First-principles data

isolated neutral Ar–Cd atom pair, lowest electronic state found, head-on collision, by centre-of-mass energy
functional: scalar-relativistic ωB97M-V
remark: not checked against measurements
distance of closest approach (at 1 eV): 2.445 Å
distance of closest approach (at 3 eV): 2.076 Å
distance of closest approach (at 10 eV): 1.705 Å
distance of closest approach (at 30 eV): 1.395 Å
distance of closest approach (at 100 eV): 1.070 Å
distance of closest approach (at 300 eV): 0.817 Å

isolated neutral Mg–Te atom pair, lowest electronic state found, head-on collision, by centre-of-mass energy
functional: scalar-relativistic CCSD(T)
remark: not checked against measurements
distance of closest approach (at 1 eV): 1.954 Å
distance of closest approach (at 3 eV): 1.832 Å
distance of closest approach (at 10 eV): 1.601 Å
distance of closest approach (at 30 eV): 1.317 Å
distance of closest approach (at 100 eV): 1.014 Å
distance of closest approach (at 300 eV): 0.778 Å

isolated neutral Ba–Pt atom pair, lowest electronic state found, head-on collision, by centre-of-mass energy
functional: scalar-relativistic Hartree-Fock
remark: not checked against measurements; lacks spin-orbit coupling, which matters here
distance of closest approach (at 1 eV): 2.057 Å
distance of closest approach (at 3 eV): 1.954 Å
distance of closest approach (at 10 eV): 1.754 Å
distance of closest approach (at 30 eV): 1.534 Å
distance of closest approach (at 100 eV): 1.271 Å

isolated neutral Sc–Mn atom pair, lowest electronic state found, head-on collision, by centre-of-mass energy
functional: scalar-relativistic MP2
remark: not checked against measurements; less sure, as one determinant describes the pair poorly; far from CCSD(T), as second order isn't enough
distance of closest approach (at 1 eV): 1.358 Å
distance of closest approach (at 3 eV): 1.320 Å

an isolated pair of neutral F and Mn atoms, lowest electronic state found, head-on collision, by centre-of-mass energy
functional: scalar-relativistic PBE0
remark: not checked against measurements
distance of closest approach (at 1000 eV): 0.3897 Å
distance of closest approach (at 3000 eV): 0.2424 Å

isolated neutral C–I atom pair, lowest electronic state found, head-on collision, by centre-of-mass energy
functional: scalar-relativistic ωB97M-V
remark: not checked against measurements
distance of closest approach (at 1000 eV): 0.4372 Å
distance of closest approach (at 3000 eV): 0.2761 Å

isolated neutral Al–I atom pair, lowest electronic state found, head-on collision, by centre-of-mass energy
functional: scalar-relativistic CCSD(T)
remark: not checked against measurements
distance of closest approach (at 1 eV): 1.866 Å
distance of closest approach (at 3 eV): 1.788 Å
distance of closest approach (at 10 eV): 1.617 Å
distance of closest approach (at 30 eV): 1.373 Å
distance of closest approach (at 100 eV): 1.051 Å
distance of closest approach (at 300 eV): 0.796 Å

isolated neutral F–Br atom pair, lowest electronic state found, head-on collision, by centre-of-mass energy
functional: scalar-relativistic MP2
remark: not checked against measurements
distance of closest approach (at 1 eV): 1.383 Å
distance of closest approach (at 3 eV): 1.326 Å
distance of closest approach (at 10 eV): 1.206 Å
distance of closest approach (at 30 eV): 1.048 Å
distance of closest approach (at 100 eV): 0.845 Å
distance of closest approach (at 300 eV): 0.644 Å

isolated neutral Al–Ti atom pair, lowest electronic state found, head-on collision, by centre-of-mass energy
functional: scalar-relativistic LDA
remark: not checked against measurements
distance of closest approach (at 1 eV): 1.780 Å
distance of closest approach (at 3 eV): 1.643 Å
distance of closest approach (at 10 eV): 1.414 Å
distance of closest approach (at 30 eV): 1.176 Å
distance of closest approach (at 100 eV): 0.914 Å
distance of closest approach (at 300 eV): 0.646 Å

Zr + Zr system (two neutral atoms in free space), lowest electronic state found, head-on collision, by centre-of-mass energy
functional: scalar-relativistic ωB97M-V
remark: not checked against measurements
distance of closest approach (at 1 eV): 1.811 Å
distance of closest approach (at 3 eV): 1.732 Å
distance of closest approach (at 10 eV): 1.588 Å
distance of closest approach (at 30 eV): 1.399 Å
distance of closest approach (at 100 eV): 1.148 Å
distance of closest approach (at 300 eV): 0.907 Å

isolated neutral Te–Xe atom pair, lowest electronic state found, head-on collision, by centre-of-mass energy
functional: scalar-relativistic PBE0
remark: not checked against measurements
distance of closest approach (at 1000 eV): 0.750 Å
distance of closest approach (at 3000 eV): 0.537 Å

an isolated pair of neutral Al and Tl atoms, lowest electronic state found, head-on collision, by centre-of-mass energy
functional: scalar-relativistic MP2
remark: not checked against measurements
distance of closest approach (at 300 eV): 0.823 Å